Computed values

[r2SCAN] amorphous mixed oxide of indium, gallium and zinc in the atomic proportions 3:1:1, 12 non-hydroxyl O atoms (those within 4 Å of the defect) at interstitial H (charge +1; as a hydroxyl; nearest metals Zn at 2.4 Å, In at 2.6 Å, Ga at 2.7 Å, In at 3.1 Å and In at 3.1 Å) (remark: not checked against measurements; a learned potential made the glass; without the cell's charged background, about 0.2 eV higher per unit of positive charge): mean initial-state O 1s binding-energy shift (relative to the same atoms without the defect) = 0.12 eV
[r2SCAN] amorphous InGaZnO4 (cooled at 3 K/ps), 17 O atoms (those within 4 Å of the defect) at an O vacancy holding two H (charge 0; as two H on metals; the missing O was bonded to 1 In, 1 Ga and 1 Zn; nearest metals Zn at 2.1 Å, In at 2.1 Å, Zn at 2.7 Å, Ga at 3.0 Å and Ga at 3.1 Å) (remark: not checked against measurements; a learned potential made the glass): mean initial-state O 1s binding-energy shift (relative to the same atoms without the defect) = -0.11 eV
[r2SCAN] amorphous In-Zn oxide (In:Zn = 1:5), 12 non-hydroxyl O atoms (those within 4 Å of the defect) at interstitial H (charge +1; as a hydroxyl; nearest metals Zn at 2.4 Å, Zn at 2.4 Å, Zn at 2.4 Å, Zn at 2.5 Å and Zn at 2.5 Å) (remark: not checked against measurements; a learned potential made the glass; without the cell's charged background, about 0.2 eV higher per unit of positive charge): mean initial-state O 1s binding-energy shift (relative to the same atoms without the defect) = 0.04 eV
[r2SCAN] In-Zn-O in the amorphous phase (In:Zn at. ratio 5:1), 11 O atoms (those within 4 Å of the defect) at an O vacancy (charge 0; the missing O was bonded to 4 In; nearest metals In at 2.1 Å, In at 2.2 Å, In at 2.6 Å, In at 2.7 Å and Zn at 3.3 Å) (remark: not checked against measurements; a learned potential made the glass; the structure isn't a minimum in HSE06): mean initial-state O 1s binding-energy shift (relative to the same atoms without the defect) = 0.00 eV
[r2SCAN] amorphous In-Zn oxide (In:Zn = 2:1), 96 O atoms, defect-free, quenched sample 1 (remark: not checked against measurements; a learned potential made the glass): mean initial-state O 1s binding-energy shift (of the 9 bonded to 2 In and 1 Zn, relative to the mean of all) = -0.16 eV, mean initial-state O 1s binding-energy shift (of the 19 bonded to 2 In and 2 Zn, relative to the mean of all) = -0.04 eV, mean initial-state O 1s binding-energy shift (of the 13 bonded to 3 In, relative to the mean of all) = -0.23 eV, mean initial-state O 1s binding-energy shift (of the 25 bonded to 3 In and 1 Zn, relative to the mean of all) = 0.07 eV, mean initial-state O 1s binding-energy shift (of the 17 bonded to 4 In, relative to the mean of all) = 0.17 eV, mean initial-state O 1s binding-energy shift (of the 5 bonded to 1 In and 3 Zn, relative to the mean of all) = 0.01 eV
[r2SCAN] In-Ga-O in the amorphous phase (In:Ga at. ratio 3:1), 12 O atoms (those within 4 Å of the defect) at interstitial H (charge -1; as H on metal; nearest metals Ga at 1.5 Å, Ga at 3.0 Å, In at 3.0 Å, Ga at 3.1 Å and Ga at 3.2 Å) (remark: not checked against measurements; a learned potential made the glass; usually not the lowest form at this charge; without the cell's charged background, about 0.2 eV higher per unit of positive charge): mean initial-state O 1s binding-energy shift (relative to the same atoms without the defect) = -0.07 eV
[r2SCAN] In-Zn-O in the amorphous phase (In:Zn at. ratio 1:3), 11 O atoms (those within 4 Å of the defect) at an O vacancy (charge +2; the missing O was bonded to 2 In and 1 Zn; nearest metals In at 2.3 Å, Zn at 2.3 Å, In at 2.7 Å, Zn at 2.8 Å and Zn at 2.9 Å) (remark: not checked against measurements; a learned potential made the glass; without the cell's charged background, about 0.2 eV higher per unit of positive charge): mean initial-state O 1s binding-energy shift (relative to the same atoms without the defect) = 0.25 eV
[r2SCAN] amorphous mixed oxide of indium, gallium and zinc in the atomic proportions 1:2:1, 15 non-hydroxyl O atoms (those within 4 Å of the defect) at interstitial H (charge -1; as a hydroxyl; nearest metals Zn at 2.5 Å, Zn at 2.5 Å, Zn at 2.5 Å, Ga at 3.2 Å and Ga at 3.2 Å) (remark: not checked against measurements; a learned potential made the glass; metals trap two of the electrons, and in HSE06 such forms are almost never as stable as charge +1; includes a lasting rearrangement of the glass; without the cell's charged background, about 0.2 eV higher per unit of positive charge): mean initial-state O 1s binding-energy shift (relative to the same atoms without the defect) = 0.14 eV